## Ba2HCl2F in P4/nmm
r2SCAN meta-GGA results
formation energy from the elements: -2.7 eV per atom

## C11b FeAl2
r2SCAN meta-GGA results
Fe-3d N(EF) per eV per Fe atom: 0.009
Al-3p N(EF) per eV per Al atom: 0.006

## palladium chromium tantalum oxide PdCrTaO6 in P42nm
HSE06 hybrid DFT results
calculated Eg^dir: 1.98 eV
calculated Eg^SOC: 1.87 eV

## Ag6CrSiO8 in I41/amd
r2SCAN meta-GGA results
reflectivity at 450 nm: 27 %
reflectivity at 550 nm: 24 %
reflectivity at 633 nm: 25 %
reflectivity at 650 nm: 25 %

## CaZn9Al2 intermetallic in I41/amd
r2SCAN meta-GGA results
dNN(Zn–Zn): 2.56 Å
shortest Zn–Al distance: 2.61 Å
shortest Ca–Zn distance: 3.27 Å

## copper scandium selenide CuSc2Se4 in Fd-3m
r2SCAN meta-GGA results
imaginary part of the interband dielectric function at 0.5 eV: 26
imaginary part of the interband dielectric function at 0.75 eV: 14
imaginary part of the interband dielectric function at 1 eV: 5.3
imaginary part of the interband dielectric function at 1.25 eV: 1.2
imaginary part of the interband dielectric function at 1.5 eV: 0.93
imaginary part of the interband dielectric function at 2 eV: 1.5

## Y2IrAu3Al4 in P-4m2
r2SCAN meta-GGA results
average Bader charge of Y: 1.79 e
average Bader charge of Ir: -2.32 e
average Bader charge of Au: -2.77 e
average Bader charge of Al: 1.76 e

## TaMnIr2 intermetallic in I4/mmm
r2SCAN meta-GGA results
Fermi-level density of states g(EF) in the presence of SOC: 0.27 per eV per atom
cohesion energy calculated with SO coupling: 6.51 eV per atom

## C5H7NO in P21/c
r²SCAN + spin-orbit coupling results
r2SCAN band gap with spin-orbit coupling: 3.59 eV

## In2NpBr4F2 in C2/m
HSE06 hybrid DFT results
calculated band gap: 2.4 eV

## SrMg11Au intermetallic in C2/m
r2SCAN meta-GGA results
remark: metallic, and in good metals electrons carry most of the heat
bulk/shear modulus ratio: 1.65
P-wave velocity VP: 4.96 km s⁻¹
transverse speed of sound: 2.87 km s⁻¹
vm: 3.19 km s⁻¹
T_Debye: 331 K
glass limit of κ_lat: 0.72 W/m·K

## Cu2InBSe4 in I-4
r2SCAN meta-GGA results
average Bader charge of Cu: 0.41 e
average Bader charge of In: 1.11 e
average Bader charge of B: 0.79 e
average Bader charge of Se: -0.68 e